Simulation summary

Compound & Symmetry & Case & Theory & Result \\
\hline
Al2ZnSc3 & P4/mmm, No. 123 & (110) in-plane biaxial strain of -3% & HSEsol & density of states within about 0.2 eV of the Fermi level 0.391 states/eV per atom; energy relative to the unstrained cell 23.60 meV/atom; mean in-plane stress, positive in tension -7.228 GPa \\
CuLiP2 & C2/m, No. 12 & - & DFT-HSE06 & volume 18 Å³ per atom \\
Cd2MgS2Se & I-4m2, No. 119 & +2.4% (001) biaxial strain, out-of-plane dimension fixed & r2SCAN0 & calculated smallest direct gap 3.211 eV \\
CoMn & Pmma, No. 51 & - & PET-OMAD-S (machine-learned potential) & volume 10 Å³ per atom \\
Al2Pd & Fm-3m, No. 225 & (001) in-plane biaxial strain of +2.4% & DFT-r2SCAN & lowest optical phonon at the zone centre (negative if imaginary) 228.8 cm⁻¹ \\
Ga4NP2As & I-42m, No. 121 & strained +3.6% in shear between [110] and [001] & DFT (LDA) & calculated band gap 0.6 eV \\
Cr3Si-type V3Ge & - & - & DFT-r2SCAN & lowest optical phonon at the zone centre (negative if imaginary) 144.6 cm⁻¹ \\
RhZrTi2 & P4/mmm, No. 123 & - & RPA@r2SCAN & formation energy -0.4 eV per atom \\